We ran r2SCAN on Ti2V2Zn (I4/mmm) and found that its reflectance at 450 nm is 52 %, its reflectance at 550 nm is 52 %, its reflectance at 633 nm is 52 % and its reflectance at 650 nm is 52 %. When monoclinic Ni6Rh2Zn (C2/m) is calculated with r2SCAN, the ⟨q_Bader⟩(Ni) is 0.06 e, the ⟨q_Bader⟩(Rh) is -0.37 e and the ⟨q_Bader⟩(Zn) is 0.37 e. We ran r2SCAN on rhombohedral CmBN2 (R-3c) and found that its ab-plane hole mass is 2.1 m0 and its hole mass parallel to the c-axis is 5.2 m0. When BiGaO3 (Cm) is calculated with r2SCAN (remark: elastically unstable), the calculated density is 8.33 g/cm3. We ran HSE06 on La3HfN4 (Pmn21) and found that its calculated Eg is 0.0 eV. We ran r2SCAN on orthorhombic BaNi5Sb3 (Cmcm) and found that its reflectance at 450 nm is 35 %, its reflectance at 550 nm is 52 %, its reflectance at 633 nm is 57 % and its reflectance at 650 nm is 57 %. When tetragonal Ba2CrWO6 (I4/mmm) is calculated with r²SCAN+U, the ab-plane effective electron mass is 1.5 m0 and the me*[001] is 0.87 m0. We ran r2SCAN on tetragonal Ca2Ni7ZnAs3 (I-4m2) and found that its ⟨q_Bader⟩(Ca) is 1.39 e, its ⟨q_Bader⟩(Ni) is -0.12 e, its ⟨q_Bader⟩(Zn) is 0.25 e and its ⟨q_Bader⟩(As) is -0.73 e. We ran r²SCAN+rVV10 on rhombohedral Y2GeSe (R-3m) and found that its reflectance at 450 nm is 33 %, its reflectance at 550 nm is 33 %, its reflectance at 633 nm is 38 % and its reflectance at 650 nm is 39 %. We ran r2SCAN on Y10Sn3Te3 (P-62m) and found that its net magnetization is 0.081 T and its spin polarization at EF is -1 %. We ran r²SCAN+rVV10 on monoclinic CsThTe2Br (P21/m) and found that its hole mass parallel to the c-axis is 0.64 m0 and its mh* (∥ b) is 1.6 m0. When monoclinic Na2Cd2TeO6 (C2/m) is calculated with HSE06, the calculated Eg is 3.1 eV. When L12 NbRh3 is calculated with r2SCAN, the Nb 4d projected DOS at the Fermi level (states/eV per Nb atom) is 0.25 and the Rh 4d projected DOS at the Fermi level (states/eV per Rh atom) is 0.52. When Ti4SiC2Sb (P-6m2) is calculated with r2SCAN, the Ti 3d projected DOS at the Fermi level (states/eV per Ti atom) is 0.73, the Si 3p projected DOS at the Fermi level (states/eV per Si atom) is 0.21, the C 2p projected DOS at the Fermi level (states/eV per C atom) is 0.052, the Sb 5s projected DOS at the Fermi level (states/eV per Sb atom) is 0.020 and the Sb 5p projected DOS at the Fermi level (states/eV per Sb atom) is 0.32. When Na2Y2ZrSe6 (C2/m) is calculated with r²SCAN+rVV10, the 4d-projected electron count per Y site in the occupied bands is 1.8, the 4d-projected electron count per Zr site in the occupied bands is 2.6, the 4p-projected electron count per Se site in the occupied bands is 4.8 and the Se 4p-band center vs. VBM (occupied states) is -1.87 eV. When cubic Sc2AgSn (Fm-3m) is calculated with r2SCAN, the nearest-neighbour bond length d(Sc–Ag) is 3.02 angstrom and the nearest-neighbour bond length d(Sc–Sn) is 3.02 angstrom. When cubic Hf3Ni3Sb4 (I-43d) is calculated with HSE06, the calculated Eg is 0.8 eV. We ran r²SCAN+U on tetragonal Li6CoO4 (P42/nmc) and found that its ab-plane hole mass is 5.2 m0 and its hole mass parallel to the c-axis is 7.5 m0. We ran HSE06 on tetragonal LiNiGaF6 (P42nm) and found that its calculated Eg is 6.6 eV. When tetragonal Y3Au2 (P4/mbm) is calculated with r2SCAN, the reflectance at 450 nm is 53 %, the reflectance at 550 nm is 63 %, the reflectance at 633 nm is 65 % and the reflectance at 650 nm is 66 %. When trigonal EuNi(OH)2Cl2 (P3m1) is calculated with HSE06, the max abs(m) in Eu atomic spheres is 6.68 μB, the max abs(m) in Ni atomic spheres is 1.74 μB and the max abs(m) in Cl atomic spheres is 0.10 μB. When hexagonal Tl3Ga9O2S13 (P-6) is calculated with r2SCAN, the modulus of elasticity in shear is 17.9 GPa, the elastic modulus is 46.5 GPa, the Poisson coefficient is 0.30, the calculated density is 4.68 g/cm3, the bulk modulus B is 38.4 GPa and the elastic anisotropy (universal index) is 0.40. We ran r2SCAN on orthorhombic Mg14ZnMnO16 (Pmmm) and found that its average spin moment per Mn atom including induced moments is 4.95 μB. When hexagonal Pb7Br2F12 (P-6) is calculated with r2SCAN, the nearest-neighbour bond length d(Pb–F) is 2.41 angstrom and the nearest-neighbour bond length d(Pb–Br) is 3.24 angstrom.